Computed values

| Compound | System | Functional | Remark | Result |
|---|---|---|---|---|
| 3C-SiC | vanadium substitutional on C, charge +3, V relaxed off the site, like an interstitial beside a vacancy, no free-carrier scattering, 1e20 defects/cm³ | HSE06 (partly with r2SCAN force constants) + T-matrix and Boltzmann transport | the same calculation in r2SCAN missed its lab check on dopants that give free carriers; the defect's scattering is probably a little low; may not be converged in the phonon mesh | phonon thermal conductivity at room temperature with defect-induced force-constant changes but no mass difference 190 W/m-K |
| Ge | Se at a substitutional site (Se_Ge), charge +1, 1 unpaired electron, no free-carrier scattering | PBEsol (partly with r2SCAN force constants) + T-matrix and Boltzmann transport | the same calculation in r2SCAN missed its lab check on dopants that give free carriers; leaves out scattering by the defect's spin or reorientation; from a small supercell, whose images affect the defect strongly; the host's gap nearly or wholly closes in this functional; sensitive to a small gap between the defect's levels | lattice thermal conductivity at room temperature for a defect concentration of 1 × 10¹⁷ cm⁻³ 49.9 W/m-K; lattice thermal conductivity (LTC) with 1 × 10^18 defects/cm^3 at room temperature 49.6 W/m-K; 300 K lattice thermal conductivity at a defect density of 1E19 cm-3 47.1 W/m-K; lattice thermal conductivity κL (300 K, 1e20 defects/cm³) 35.0 W/m-K; lattice thermal conductivity at room temperature for a defect concentration of 1 × 10²¹ cm⁻³ 15.5 W/m-K |
| rutile SnO2 | Mg substitutional on Sn (Mg_Sn), charge -2, no free-carrier scattering, 1e20 defects/cm³, averaged over directions | HSE06 (partly with r2SCAN force constants) + T-matrix and Boltzmann transport | the same calculation in r2SCAN missed its lab check on dopants that give free carriers; the defect's scattering is probably a little low | κL (300 K, boundary MFP 20 nm) 10.6 W/m-K; κL (300 K, boundary MFP 100 nm) 19.1 W/m-K; κL (300 K, boundary MFP 1000 nm) 29.7 W/m-K |
| GaAs | S substitutional on As (S_As), charge +1, no free-carrier scattering, 1e20 defects/cm³ | PBEsol (partly with r2SCAN force constants) + T-matrix and Boltzmann transport | the same calculation in r2SCAN missed its lab check on dopants that give free carriers; the defect's scattering is probably a little low | phonon thermal conductivity at room temperature with defect-induced force-constant changes but no mass difference 32.7 W/m-K |